First-principles data

Compound & Space group & Case & Theory & Remark & Result \\
\hline
MgPt$_{2}$Ni & I4/mmm & - & PBEsol & - & bulk modulus 187 GPa \\
BaPbFeNbO$_{6}$ & F$\bar{4}$3m & - & BLYP & doubtful: the gap is so narrow that the bands may be crossed or inverted & theoretical band gap 0.14 eV \\
Mn2CrGeS6 & R3 & - & PBEsol+DMFT & - & largest lasting moment of a d shell in the paramagnet 3.807 μB; largest instantaneous moment of a d shell 3.954 μB \\
La$_{3}$Pd & Cmcm & neutral point defect $\mathrm{Pd_{La}}$ (15-fold site), Pd-rich case, periodic cell with 24 atoms & r2SCAN & - & formation energy -0.04 eV \\
Pt$_{3}$Al & I4/mcm & - & SG4 & - & density of states within about 0.4 eV of the Fermi level 0.523 states/eV per atom \\
Nb$_{2}$V$_{2}$C$_{3}$ & C2/m & - & r2SCAN & - & lattice constant a 10.39 Å; lattice constant b 3.073 Å; lattice constant c 5.218 Å; density 6.736 g/cm³; mean distance to the nearest neighbour 2.057 Å; β of the conventional cell 106.6 ° \\
Tl$_{2}$Cu$_{2}$GeTe$_{4}$ & Fmm2 & neutral point defect $\mathrm{Ge_{Tl}}$, relative to the pure elements, supercell of 36 atoms & r2SCAN+SOC & doubtful: it includes the strain energy of another functional's geometry & formation energy 1.40 eV \\
Zr2AgIn & P4/mmm & neutral Zr vacancy, 32-atom cell, from the pure elements & MACE-MPA-0 (machine-learned potential) & - & formation energy 1.65 eV \\
CuAl$_{4}$ & R$\bar{3}$m & (0001) face, slab thickness = 11.1 Å & r2SCAN & - & density of states within about 0.2 eV of the Fermi level 0.316 states/eV per atom \\
Cu$_{2}$HgSiS$_{2}$Se$_{2}$ & Fmm2 & (110) face, slab thickness = 11.1 Å & PBEsol+D3(BJ) & doubtful: it includes the strain energy of another functional's geometry & surface energy 0.93 J/m2 \\
Mg2HfZrNi4 & Cmmm & - & PBEsol & - & density of states within about 0.4 eV of the Fermi level 0.724 states/eV per atom; energy of mixing from MgZrNi2 and MgHfNi2 in the P4/mmm structure 0.826 meV/atom \\
Nb2IrPd & P4/mmm & (110) surface, 7.9 Å film & r2SCAN & - & density of states within about 0.2 eV of the Fermi level 0.816 states/eV per atom \\
Ta$_{4}$WSe$_{10}$ & - & isolated sheet & r2SCAN & - & work function 5.40 eV \\
Mn$_{2}$FeSn & F$\bar{4}$3m & (110) face, slab thickness = 8.4 Å & PBEsol & - & net magnetic moment 1.95 μB/atom \\
Sn2Ge3S2Se3 & Cm & (010) surface, 7.9 Å film & PBEsol & - & electron affinity 3.97 eV \\
Zr$_{6}$ZnN & P$\bar{1}$ & - & r2SCAN & - & density of states within about 0.4 eV of the Fermi level 0.769 states/eV per atom \\